First-principles data

| formula | case | theory | remark | mean phonon-defect scattering rate at 1.5 THz (force-constant perturbation only) [ns⁻¹] | mean phonon-defect scattering rate at 2 THz (force-constant perturbation only) [ns⁻¹] | mean phonon-defect scattering rate at 3 THz (force-constant perturbation only) [ns⁻¹] | mean phonon-defect scattering rate at 4 THz (force-constant perturbation only) [ns⁻¹] | mean phonon-defect scattering rate at 6 THz (force-constant perturbation only) [ns⁻¹] |
|---|---|---|---|---|---|---|---|---|
| monoclinic Ga2O3 | Ir substituting for Ga, neutral defects on octahedrally coordinated Ga sites at 1×10²⁰ cm⁻³ | r²SCAN + T-matrix and Boltzmann transport | this method missed its lab check | 0.48 | 1.7 | 6.9 | 24 | 46 |